We ran PET-OMat-S (machine-learned potential) on LaYO3 (space group P3m1) (-0.75% biaxial strain in the (0001) plane) and found that its V/N is 15.1 Å³/atom.
When strontium calcium lead sulfide (Sr3Ca3PbS8) (space group R-3m) is calculated with HSE06, the calculated minimum direct energy gap is 1.142 eV.
We ran optB86b-vdW on Ba2NiAgAs2 (space group P-6m2) (remark: doubtful: it includes the strain energy of another functional's geometry) and found that its ΔH_f is -0.75 eV per atom.
We ran AM05 on yttrium gold arsenide (YAu5As) (space group P4/mmm) and found that its density of states within about 0.2 eV of the Fermi energy is 0.427 states/eV per atom.
We ran r²SCAN+D3(BJ) on CsZnSbBr6 (space group P312) (remark: doubtful) and found that its hole effective mass (harmonic mean over directions) is 5.413 m0.
When GaAlB2P4 (space group Cm) is calculated with PBEsol, the calculated minimum direct energy gap is 0.800 eV.
We ran rVV10 on SAt (space group P-1) and found that its V/N is 38.2 Å³/atom.
We ran HSE06 on KAg2PO4 (space group I-42m) and found that its calculated minimum direct energy gap is 3.531 eV and its hole effective mass (harmonic mean over directions) is 1.164 m0.
When VRu2Si (space group Fm-3m) is calculated with LDA (remark: not the ground state), the density of states within about 0.2 eV of the Fermi energy is 1.130 states/eV per atom, the Fermi velocity averaged over the Fermi surface is 1.912 10⁵ m/s, the degree of spin polarisation around E_F is 26.52 % and the highest spin magnetic moment among all atomic sites is 0.335 Bohr magnetons.
When the Ga-Cu compound GaCu3 (space group Pm-3m) is calculated with HSE06, the density of states within about 0.2 eV of the Fermi energy is 0.235 states/eV per atom and the Fermi velocity averaged over the Fermi surface is 13.32 10⁵ m/s.
We ran PBEsol on ZrCdNAs (space group R-3m) (on the lattice of ThCdNAs) and found that its average nearest-neighbor distance is 2.323 Å and its ⟨d⟩ from the Zr site to its 4 NNs is 2.315 Å.
When gallium scandium nitride (Ga5Sc3N8) (space group P3m1) is calculated with HSE06, the calculated band gap is 3.40 eV.
When lanthanum rhodium aluminum silicide (La2Rh2AlSi) (space group P4mm) is calculated with PBEsol, the density of states within about 0.2 eV of the Fermi energy is 0.461 states/eV per atom, the G_H is 38.55 GPa, the VRH Young's modulus is 98.47 GPa, the elastic stiffness c11 is 156.0 GPa, the elastic stiffness c12 is 69.66 GPa and the elastic stiffness c13 is 40.32 GPa.
When SrCaAl4Pt2Pb2 (space group Amm2) is calculated with r²SCAN, the crystallographic density D_x is 7.720 g/cm^3, the average nearest-neighbor distance is 2.715 Å, the a is 6.129 Å, the b-axis length is 6.147 Å, the lattice parameter c is 11.88 Å and the mean interatomic distance between strontium and its 16 nearest neighbouring atoms is 3.532 Å.
When Rb2CdGeS4 (space group I-4) is calculated with LDA, the ΔH_f is -0.94 eV per atom.
We ran LDA on PdSn2 (space group Fm-3m) (+3% uniaxial strain along [001]) (remark: without LO-TO splitting) and found that its highest Γ-point phonon frequency is 145 cm-1.
We ran r²SCAN+rVV10 on Ti4STe7 (space group P3m1) and found that its lowest optical-branch frequency at the BZ center (negative for an imaginary mode) is 12.80 cm-1.
We ran PBEsol on Ag4C2S5O (space group P1) (remark: doubtful) and found that its hole effective mass (harmonic mean over directions) is 1.003 m0.
When LiTaRuPb (space group F-43m) is calculated with DD-r²SCANH, the calculated band gap is 1.21 eV.
When BiSb3P4Te4 (space group P1) is calculated with MACE-MPA-0+D3(BJ) (machine-learned potential), the ΔH_f is 0.11 eV per atom.
When CoPt3Si8 (space group Pm-3m) is calculated with HISS, the density of states within about 0.4 eV of the Fermi energy is 0.115 states/eV per atom, the largest normal-mode wavenumber at the simulation cell's Brillouin-zone center is 452.2 cm-1 and the enthalpy of mixing ΔH_mix from the Fm-3m end members CoSi2 and PtSi2 is -19.02 meV atom⁻¹.
When La3SnO (space group Pm-3m) is calculated with WC, the calculated band gap is 0.00 eV.
We ran AFQMC on magnesium mercury sulfide (MgHgS2) (space group R-3m) and found that its atomization energy per atom is 2.951 eV per atom.
We ran HSEsol+SOC on HgGa4As4Se (space group R3m) and found that its calculated band gap is 0.70 eV.